Computed values

OH/H-terminated Si(100)-(2×1) (one of each per dimer, all OH on the same side of the dimer row), band of the antisymmetric C-H stretch of CH3 bonded to N (the lower in wavenumber of 2 such; 4 modes per cell) at the reacting site after the step O-H* + Hf(NEtMe)4 → O-Hf(NEtMe)3* + HNEtMe, 1.2 nm² supercell | rev-vdW-DF2 (remark: not checked against measurements; the product may have lower forms) | infrared intensity per cell for polarization perpendicular to the surface 27 km/mol